First-principles data

formula	space group	case	functional	remark	result
RuW4V5(110) slab	P4/mmm	8.6 Å film	r2SCAN meta-GGA	-	work function 4.81 eV
9R-RuBaO3	-	substitutional Ca on the Ba site (CaBa) (site 2 of 2), 1 in 6	SOGGA	-	DOS near E_F (about ±0.4 eV) 0.596 states/eV per atom
Sc3AgRh2Ge3	Amm2	-	r2SCAN meta-GGA	-	avg. distance from Ag to its 12 NNs 2.918 Å
ZnScY2(110) slab	P4mm	7.3 Å film	WC	-	work function 2.33 eV
L21 InAg2Sc	-	substitutional Au on the Ag site (AuAg), 1 in 16	DFT (PBEsol)	-	substitutional energy -0.67 eV
Cu2NiRh	I-4m2	-	DFT (PBEsol)	-	isotropic aggregate V_P 5.509 km/s; aggregate shear-wave velocity V_S 2.718 km/s; θ_D from elastic constants 399.6 K
AlCuRhSc(110) slab	F-43m	13.1 Å film	HSE06 hybrid DFT	-	computed band gap 0.00 eV
CdMgRbCsSb2	Pmm2	-	HSE06 hybrid DFT	-	lattice parameter a 4.902 Å; b-axis lattice constant 4.905 Å; c-axis lattice parameter 8.948 Å; density ρ 4.621 g cm⁻³; ⟨d_NN⟩ 3.222 Å; avg. distance from Rb to its 8 NNs 3.793 Å
Zr2Sc2O7	C2/m	-	r2SCAN meta-GGA	-	mean atomic volume 14.7 Å^3/atom
Ir3AgLa2Ge4	C222	neutral La interstitial (La_i), 30-atom cell, from the pure elements	vdW-DF-C09	doubtful: it includes the strain energy of another functional's geometry	formation energy 3.54 eV
AlScY6N8	R-3m	-	r2SCAN meta-GGA	-	lattice parameter a 3.371 Å; c-axis lattice parameter 65.60 Å
ZnSiSbAs	I2_12_12_1	-	PET-OMAD-S (machine-learned potential)	-	shear modulus (VRH average) 34.74 GPa; Young's modulus (Voigt–Reuss–Hill average) 87.70 GPa; largest normal-mode wavenumber at the simulation cell's Brillouin-zone center 360.3 1/cm; ν_H 0.262; isotropic aggregate V_P 4.648 km/s; aggregate shear-wave velocity V_S 2.639 km/s